formula, space group, case, theory, remark, result, observed
one V atom on free-standing monolayer 1H-WSe2 with one W vacancy, -, "where it lands from above, in a periodic sheet of 80 atoms", r2SCAN+rVV10, -, "top filled electronic level, measured from the vacuum level on the side where the atom sits -4.76 eV; bottom empty electronic level, measured from the vacuum level on the side where the atom sits -4.45 eV", -
"Ge(100)-(2×1), with one OH and one H on each dimer, and every OH on the same side of the row", -, "N atom (in C6H18HfN3; bonded to 2 C and Hf; one of 3 alike) of the adsorbed product of the step O-H* + Hf(NMe2)4 → O-Hf(NMe2)3* + HNMe2, coverage 0.78 per nm²", r2SCAN+rVV10, the product may have lower forms, "smallest bonded N–C distance 1.44 Å; longest N–C bond length 1.45 Å; d_N-Hf 2.02 Å; height along the surface normal, measured from the adsorbate-free slab's topmost heavy atom 3.2 Å", -
a-ZrSiO4, -, "reaction Zr-O + H2O → Zr-OH + H-O of one molecule with one Zr-O bond, for one 2.23 Å bond chosen as representative, with 7 O around the Zr under attack and 4 Zr around the leaving O, at 97°, 109° and 140° to the bond", PBE0-D3(BJ) on r2SCAN+rVV10 geometries, a learned potential made the glass; the attacked bond doesn't fully break, calculated band gap Eg at Γ for the transition structure 6.29 eV; calculated HOMO–LUMO gap of the product cell at Γ 6.38 eV, -
a-HfO2 with a surface OH coverage of 6.7 per nm², -, "reaction O-H* + HfCp2Cl2 → O-Hf(C5H5)2Cl* + HCl (HfCp2Cl2 = dichlorobis(cyclopentadienyl)hafnium) at a full inhibitor layer of aniline (bound by aniline + OH* → C6H6N* + H2O; 4.2 per nm²), less one molecule per cell,, supercell area 1.19 nm², p_gas = 10 Pa", transition-state theory on ωB97M-V//r2SCAN+rVV10, "not checked against measurements; from a constrained structure, not a true saddle; one patch of a glass that a learned potential made; with estimated vibrations", base-10 logarithm of the unimolecular rate constant from the adsorbed state in s⁻¹ at 250 °C -3.0, -
gas-phase reaction HfCp(NH2)3 → HfCp(NH2)2 + NH2, -, -, PBE0-D3(BJ), -, "Hf-L bond length in the reactant (L = leaving ligand, bound through N) 2.040 Å; total Wiberg-Mayer bond order to the leaving ligand 1.03; relaxed force constant of the dissociating bond 302 N/m; net Bader charge on the leaving group in the reactant -0.62 e; electronic dissociation energy to frozen fragments 452 kJ/mol", -
a-TiO2 with a surface OH coverage of 4.1 per nm², -, "reaction Ru(tmm)(CO)3 → Ru(tmm)(CO)2* + CO (Ru(tmm)(CO)3 = tricarbonyl(trimethylenemethane)ruthenium) at a full inhibitor layer of acetylacetone (enol) (bound by Hacac + OH* → C5H7O2* + H2O; 2.0 per nm²), less one molecule per cell,, lateral cell area: 1.46 nm²", HSE06-D3(BJ)//r2SCAN+rVV10, not checked against measurements; one patch of a glass that a learned potential made, reaction energy from the separated reactants to the adsorbed products 0.27 eV; net reaction energy with reactants and products at infinite separation 0.58 eV, -
non-crystalline SiO2 bearing 4.1 fluorine atoms per nm², -, "etch step (*O)SiF3 + H2O(g) → *OH + SiF3(OH)(g) (H2O breaking the last Si-O back bond; once the site has reacted with 1 HF), reacting Si initially has nearest neighbors F at 1.56, 1.57 and 1.57 Å and O at 1.61 Å and loses its bond to the one at 1.61 Å, 1.45 nm² cell", r2SCAN+rVV10, "one patch of a glass that a learned potential made; one site of one small amorphous model; the surface is metastable, as it has a lower form", final-state length of the newly formed O–H bond 0.96 Å, -
hexagonal Pd2Ge, "P-62m, #189", -, r²SCAN, -, lattice constant a 6.681 Å; cell parameter along the c axis 3.502 Å, "a = 6.673, c = 3.386 Å (Fe2P type)"
dissociation of adsorbed SiHBr3 into SiHBr2* and Br* on Si-terminated TaSi2(10-12), -, -, r2SCAN+rVV10//rev-vdW-DF2, not checked against measurements, ΔE_rxn (species adsorbed separately) -1.29 eV, -
a parallel bilayer of ZrSe2 in AbC BcA stacking, -, "sites lettered from the bottom, anions in capitals", rev-vdW-DF2, not checked against measurements, in-plane rigid-layer mode frequency 9.1 1/cm; LB mode frequency (rigid-layer approximation) 31.0 1/cm, -
dissociation of gaseous Rh(SiH3)(CO) into Rh(SiH3) and CO, -, -, B2GP-PLYP-D3(BJ)//ωB97X-D3(BJ), not checked against measurements, 0 K bond dissociation energy 2.57 eV, -
amorphous InGaZnO4, -, "In atom (neighbours O at 2.16, 2.18, 2.18, 2.24, 2.24 and 2.26 Å; nearest metal Ga at 2.97 Å; 2.87 Å from the defect) at interstitial H (charge 0; as H on metal; nearest metals Zn at 1.8 Å, Zn at 2.4 Å, Ga at 2.4 Å, In at 2.5 Å and In at 2.9 Å)", LAK on r2SCAN geometries, a learned potential made the glass; the isotropic part lacks core polarization; this form is never the stable one in HSE06, a_iso(¹¹⁵In) -41.8 MHz; ¹¹⁵In hyperfine coupling tensor principal component (smallest in magnitude) -41.3 MHz; A_mid(¹¹⁵In) (hyperfine principal value of intermediate magnitude) -42.0 MHz; principal value of A(¹¹⁵In) with the largest magnitude -42.2 MHz, -
4H-SiC, -, "Si-site vacancy neighboring a C-on-Si antisite defect, 4H polytype, charge -1, spin 3/2, on the hexagonal site of Si and the quasi-cubic site of Si, about Cs symmetry, nucleus: Si with 4 C at 1.87 to 1.92 Å, 1.88 Å from the atom with the most spin, mean of 2 alike", HSE06, -, N↑ − N↓ in the atom's Voronoi cell 0.006 electrons; s-projected spin magnetization within the atom's PAW sphere -0.004 electrons; p-projected spin magnetization within the atom's PAW sphere -0.009 electrons; atomic d spin population ρd (PAW sphere) 0.010 electrons, -
an isolated pair of neutral C and Sr atoms, -, lowest electronic state found, scalar-relativistic r2SCAN, -, energy of the highest occupied orbital at an internuclear distance of 0.4 Å -3.63 eV; energy of the highest occupied orbital at an internuclear distance of 0.45 Å -3.44 eV; energy of the highest occupied orbital at an internuclear distance of 0.5 Å -3.57 eV; energy of the highest occupied orbital at an internuclear distance of 0.6 Å -4.49 eV; energy of the highest occupied orbital at an internuclear distance of 0.7 Å -5.51 eV; energy of the highest occupied orbital at an internuclear distance of 0.8 Å -5.23 eV, -
monoclinic ZrO2, -, "H interstitial defect neighboring an O-site vacancy, most stable geometry for each charge state", HSE06, not checked against measurements, "defect relaxation volume in charge state -2 at EF = E_VBM 1.7 Å³; relaxation volume at charge -2, Fermi level at the bottom of the conduction band 2.9 Å³", -
reaction RhH(PF3)4(g) + Al(CH3)3(g) → RhAl(s) + 4 PF3(g) + C2H6(g) + CH4(g), -, -, CCSD(T) with measured sublimation enthalpies and rev-vdW-DF2's formation energy of the solid, -, heat of reaction at 298 K (ΔH) -1.32 eV, -
N2H4(ads) on Pt(111), -, -, optB88-vdW//rev-vdW-DF2, the same calculation in rev-vdW-DF2 missed its lab check, binding energy to the surface (negative if bound) -1.52 eV; formation energy ΔEf with respect to gaseous NH3 and H2 0.37 eV, -
gas-phase WO2S fragmenting into WOS and atomic oxygen, -, -, PBE0-D3(BJ)//ωB97X-D3(BJ), not checked against measurements; a ground state's spin is unsure, 0 K bond dissociation energy 6.30 eV, -
(2×1) reconstruction of clean Si(001), -, "band of the symmetric C-H stretch of CH3 bonded to Si (one mode per cell) at the reacting site after the step SiH3CH3(g) → SiH2CH3* + H* (at neighbouring atoms of two dimers in one row (bare Ge and bare Ge)), lateral cell size 2.4 nm²", rev-vdW-DF2, the product may have lower forms, vibrational frequency in the harmonic approximation 2921 1/cm, -
"antipolar orthorhombic (Pbca) HfO2 doped with 3.12 cat.% Be, charge-compensated by oxygen vacancies on 1.56% of the O sites", -, "zero stress, one Hf31BeO63 special quasirandom structure (SQS)", HSE06 on r2SCAN+rVV10 geometries, not checked against measurements, calculated energy gap (counting any defect levels) 5.30 eV, -
Ti, "P63/mmc, #194", "N bound to a monovacancy, N adjacent to 6 Ti", r2SCAN+rVV10 on rescaled r2SCAN geometries, not checked against measurements; a site further from the vacancy may bind it more, "binding energy Eb between the vacancy and the N interstitial (zero-point vibrations omitted, positive if binding is favourable) -0.13 eV; trapping energy of interstitial nitrogen at the vacancy (positive if trapping is favourable, including r2SCAN zero-point energy) -0.13 eV", -
monoclinic (P21/c) Hf0.5Zr0.5O2 with Sr on 3.12% of the cation sites and compensating vacancies on 1.56% of the O sites, -, "clamped to the polar phase's (111) plane at 0% biaxial strain, in its own lowest orientation, one quasi-random Zr16Hf15SrO63 cell", r2SCAN+rVV10, not checked against measurements; the monoclinic phase is strongly distorted, "mean static dielectric constant at fixed strain 31.5; clamped out-of-plane static permittivity, long axis ≈55° and twofold axis ≈55° from the film normal, normal within its acute angle 25.3; ⟨ε∞⟩ 4.67; minimum principal value of the static relative permittivity tensor at fixed strain 17.0; intermediate principal static dielectric constant (strain-clamped) 24.4; ε_max^S (static, largest principal value) 52.9", -
the reaction BN* → B* + N* on Si-terminated CoSi2(111), -, -, harmonic transition-state theory on r2SCAN+rVV10//rev-vdW-DF2, the same calculation in rev-vdW-DF2 missed its lab check on barriers; the saddle has no imaginary mode on a rigid slab, log10 k_fwd (s⁻¹) at 200 °C -9.5; log10 k_fwd (s⁻¹) at 300 °C -5.6; log10 k_fwd (s⁻¹) at 400 °C -2.9, -
conversion of adsorbed H2O and adsorbed chlorine into adsorbed HCl and adsorbed OH on Ru(0001), -, -, rev-vdW-DF2, "this method missed its lab check; only an estimate, as no saddle converged; the top lies below the separated reactants or products", ΔE‡ from the separately adsorbed reactants 1.47 eV, -
hydroxylated cubic bixbyite In2O3(111) with 3.4 bridging OH groups per nm², -, "reaction OH* + aniline → NHPh* + H2O (surface group's replacement), 1.78 nm² slab cell", rev-vdW-DF2//r2SCAN+rVV10, not checked against measurements; a higher saddle may lie on the way; the product isn't quite the equation's, "activation barrier from the adsorbed state 0.65 eV; ΔETS with reactants at infinite separation as reference -0.66 eV; reverse activation energy from the adsorbed products 0.02 eV; maximum uphill energy along the full pathway through desorption, from any state to any later one 1.73 eV", -
a 3-layer stack of GaS in AbbA BccB AbbA stacking, -, "sites lettered from the bottom, anions in capitals", r2SCAN+rVV10, not checked against measurements, "VBM energy at 0.10 of the way from Γ to K, with the vacuum level above the slab set to zero -6.038 eV; share of the VBM partial charge density in layer 1 from the bottom 24 %; share of the VBM partial charge density in layer 2 from the bottom 52 %; share of the VBM partial charge density in layer 3 from the bottom 24 %; conduction band edge at M with respect to the vacuum level above the slab -3.846 eV; layer-resolved CBM weight (layer 1, numbered bottom to top) 17 %", -
a-In–Ga–Zn–O with cation ratio In:Ga:Zn = 2:1:1, -, "O atom (bonded to 3 In and 1 Zn; 2.50 Å from the defect) at interstitial H (charge -1; as H on metal; nearest metals In at 1.8 Å, Zn at 2.0 Å, In at 2.8 Å, In at 2.9 Å and Ga at 2.9 Å)", r²SCAN, such values missed their lab check; a learned potential made the glass; usually not the lowest form at this charge, ¹⁷O quadrupole coupling C_Q (eQV_zz/h) -2.60 MHz; quadrupolar asymmetry parameter ηQ 0.83, -
amorphous In-Zn oxide (In:Zn = 1:5), -, "O atom (bonded to 3 In and 1 Zn; 3.51 Å from the defect) at an O vacancy (charge 0; the missing O was bonded to 1 In and 3 Zn; nearest metals Zn at 1.6 Å, Zn at 1.7 Å, In at 2.2 Å, Zn at 2.6 Å and Zn at 3.1 Å)", LAK on r2SCAN geometries, such values missed their lab check; a learned potential made the glass, ¹⁷O quadrupole coupling C_Q (eQV_zz/h) 2.99 MHz, -
amorphous WN with one added Pt atom, -, "inserted into the largest voids, then relaxed, average over sites", RPBE on r2SCAN geometries, the same calculation in r2SCAN missed its lab check; a learned potential made the glass; some hops don't start from their lowest state; the glass settled further at some sites; other atoms move most in some hops; single hops understate the barrier to diffusion, "lowest barrier for a single hop 1.61 eV; insertion energy at the transition state of the easiest hop, with respect to bulk Pt 2.53 eV", -
the first transition state in the aqueous cleavage of the Si-O bond of SiF3-OSi(OH)3 (a cluster model of SiO2) by F⁻ with NH4⁺, -, "3 further explicit waters, etchant at 1 mol/L, its parts already together, associative path; at this point: Si-F forms", B3LYP-D4/C-PCM, -, interatomic distance r(Si-O) for the bond to the departing group 1.583 Å; imag. freq. (abs. value) 77 1/cm; interatomic distance r(Si-F) for the developing bond 2.561 Å; angle θ between the incipient bond and the bond to the leaving group (LG) 80 degrees, -
a-In–Ga–Zn–O with cation ratio In:Ga:Zn = 4:1:1, -, "O atom (bonded to 2 In, 1 Ga and 1 Zn; 2.71 Å from the defect) at an O vacancy holding two H (charge +2; as one H on metal and a hydroxyl; the missing O was bonded to 3 In and 1 Zn; nearest metals Zn at 1.9 Å, In at 2.1 Å, In at 2.2 Å, In at 2.4 Å and In at 3.6 Å)", HSE06 on r2SCAN geometries, such values missed their lab check; a learned potential made the glass, ¹⁷O quadrupole coupling C_Q (eQV_zz/h) -2.19 MHz, -
Σ61 (954)[-111] symmetric tilt grain boundary in bcc Ta, -, -, r2SCAN + Landauer transport, this method missed its lab check; may depend on the cell's size, RA product 0.525 fΩ m²; mean electron reflection probability 47.5 %; Landauer–Büttiker conductance per unit area 0.9047 ×10¹⁵ S/m², -